Simulation summary

Si(OEt)4 adsorbed on bare Cu2O(111), non-dissociative adsorption, θ = 0.81 nm⁻²
functional: r2SCAN+rVV10
minimum O-Cu distance between adsorbate O and surface Cu: 1.89 Å
minimum Si-O distance between adsorbate Si and surface O: 1.71 Å
largest Si-O bond length change upon adsorption: 0.247 Å
largest C-O bond length change upon adsorption: 0.018 Å

molybdenite (molybdenum(IV) sulfide) (P6_3/mmc), Se replacing S adjacent to interstitial H, 2H polytype, at the measured lattice, charge -1, atom: Se with 3 Mo at 2.52 to 2.53 Å and 7 S at 3.18 to 3.24 Å, part of the defect
functional: PBEsol ΔSCF on r2SCAN geometries
remark: such values missed their lab check, which had only other elements
Se 3d binding energy minus that of selenium substituting for sulfur in charge state 0: -0.18 eV

Mg diffusion in bulk Ru
functional: r2SCAN
remark: this method missed its lab check
migration energy of the Mg–vacancy pair on Ru sites: 2.34 eV

4H-SiC (P63mc), As on Si's site next to vanadium (V, which isn't a vacancy) on Si's site, 4H polytype, charge 0, spin 1, on the hexagonal site of Si and the quasi-cubic site of Si, about Cs symmetry, nucleus: Si with 4 C at 1.85 to 1.91 Å, 3.01 Å from the atom with the most spin
functional: HSE06
remark: the isotropic part lacks core polarization
isotropic part of the ²⁹Si hyperfine tensor: -18.0 MHz
b(²⁹Si) (A∥ = a + 2b): -1.00 MHz

tetragonal perovskite lead titanium oxide, P replacing O, substitutional on Wyckoff letter c (multiplicity 2), titanium coordination number 2, mean neighbour distance 1.97 Å
functional: DD-RSH-CAM
remark: a charge may not be stable; this method missed its lab check
(6+/5+) defect level above the top of the valence band: 2.02 eV
(6+/5+) defect level below the bottom of the conduction band: 1.84 eV

a-In–Ga–Zn–O with cation ratio In:Ga:Zn = 2:3:1, In atom (with a share of the trapped electrons; neighbours O at 2.10, 2.10 and 2.10 Å; nearest metal In at 2.83 Å; 2.84 Å from the defect) at interstitial H (charge -1; as a hydroxyl; nearest metals In at 2.6 Å, Ga at 2.6 Å, In at 2.7 Å, Ga at 2.8 Å and In at 2.8 Å)
functional: HSE06 on r2SCAN geometries
remark: such values missed their lab check, which had only other elements; a learned potential made the glass; metals trap two of the electrons, and in HSE06 such forms are almost never as stable as charge +1; includes a lasting rearrangement of the glass
C_Q (e²qQ/h) of ¹¹⁵In: -183 MHz
EFG asymmetry parameter η: 0.83

alpha-cristobalite SiO2 (101) surface carrying 4.9 × 10¹⁴ single silanols/cm², band of the Hf-O stretch of O bonded to Ge and Hf (mixed with the skeletal bend at Ge bonded to four O; one mode per cell) at the reacting site after the step Ge-O-H* + Hf(NMe2)4 → Ge-O-Hf(NMe2)3* + HNMe2 (earlier: GeCl4 binds at O-H and loses Cl as HCl, then H2O replaces the grafted group's Cl with OH, releasing HCl (three times)), lateral cell size 1.6 nm²
functional: r2SCAN+rVV10
remark: the product may have lower forms
d_avg of the bonds involved in the stretching mode: 2.036 Å
Cartesian interatomic force constant along the bond: 12.5 eV/Å²

aluminum nitride (AlN), Zr replacing Al adjacent to Zr replacing Al, charge -1, spin 1/2, about Cs symmetry, nucleus: N with 3 Al at 1.87 to 1.88 Å and 2 Zr at 2.17 to 2.62 Å, 2.62 Å from the atom with the most spin
functional: r2SCAN on HSE06 geometries
quadrupolar coupling constant CQ for nitrogen-14: -1.01 MHz
net spin within the atom's Voronoi cell: 0.047 electrons

gas-phase abstraction Mo(PhEt)2 + OH → Mo(cyclo[C(CH2CH2)CHCHCHCHCH])(PhEt) + H2O, PhEt: ethylbenzene
functional: PBE0-D3(BJ)//ωB97X-D3(BJ)
remark: the same calculation in ωB97M-V missed its lab check on transition metals' reaction enthalpies
enthalpy change of the reaction at 298 K: -68.7 kJ mol⁻¹

niobium disilicide (NbSi2) (P6_222), vacancy-mediated Pt diffusion, replacing niobium, with a niobium-site vacancy as its partner
functional: PBEsol on r2SCAN geometries
remark: not checked against measurements
binding energy of the solute–vacancy pair (positive values mean binding): 0.36 eV

amorphous GeS2, reaction Ge-S + HCl → Ge-Cl + H-S of one molecule with one Ge-S bond, at one 2.15 Å bond picked for a low transition state, with the attacked Ge bonded to 3 S, and the leaving S to 2 Ge at an angle of 105° to the bond
functional: PBE0-D3(BJ) on r2SCAN+rVV10 geometries
remark: a learned potential made the glass; the molecule splits at another bond first
computed Γ-point band gap of the product supercell: 3.57 eV

bare Pt(111), ordered monolayer of the thiol C6H5F9S (R-SH → RS* + ½ H2, R = 1H,1H,2H,2H-perfluorohexyl), 2.5 molecules per nm², 1 per cell
functional: rev-vdW-DF2
remark: this kind of calculation missed its lab check
SAM thickness (uncoated surface's top atom to molecules' top atom, H atoms excluded): 7.0 Å

non-crystalline Si3N4 with areal densities of 4.3 fluorine atoms/nm² and 4.3 NH groups/nm², etch step (*N)2(*NH)SiF + HF(g) + NH3(g) → (*N)2SiF2···*NH2 + NH3(g) (HF adding across the Si-N back bond (to *NH), with NH3 as the proton's relay), Si with F at 1.59 Å and N at 1.69, 1.80 and 1.84 Å in the initial state, 1.16 nm² per cell
functional: transition-state theory on HSE06-D3(BJ)//r2SCAN+rVV10
remark: r2SCAN+rVV10 missed its lab check on barriers; its edge-sharing tetrahedra may be unusually reactive; one patch of a glass that a learned potential made; one site of one small amorphous model; other bonds change too; the surface is metastable, as it has a lower form
log₁₀[k(25 °C)/s⁻¹] for reaction from the adsorbed complex: 1.9
log₁₀[k(250 °C)/s⁻¹] for reaction from the adsorbed complex: 6.5
log₁₀[k(600 °C)/s⁻¹] for reaction from the adsorbed complex: 8.9

slab model of the orthorhombic Pca21 ZrO2 (100) surface (free-standing, 6 cation layers), polar axis c, 1×2 cell, bare, doped with 1 N for O and 1 F for O per 51 Å² cell, dopants in the outermost cation layer
functional: r2SCAN+rVV10
remark: not checked against measurements
shortest N–F distance: 3.06 Å
mean bond-vector change far from the dopant atoms: 0.01 Å

isolated slab with 6 metal-atom layers built from bulk P42/nmc ZrO2 in the (101) orientation, indexed to 3.6 Å × 3.6 Å × 5.2 Å, uncovered surfaces, 1 Sn for Zr per 45 Å² of cell area, dopants in the outermost cation layer
functional: r2SCAN+rVV10
remark: this method missed its lab check
segregation energy from the film's middle (negative if favorable): -0.092 eV per Sn

bcc W Σ9 (114)[1-10] symmetrical tilt grain boundary containing Zn, W-site substitution, solute areal density 1.17 nm⁻²
functional: LAK + Landauer transport
remark: the same calculation in r2SCAN missed its lab check on pure metals' clean boundaries; may not be converged
solute-induced increase in specific grain boundary resistance: 0.040 fΩ m²
RA: 1.58 fΩ m²
⟨R⟩, average electron reflection probability: 54.8 %
ballistic Landauer conductance per unit area: 0.3464 ×10¹⁵ S/m²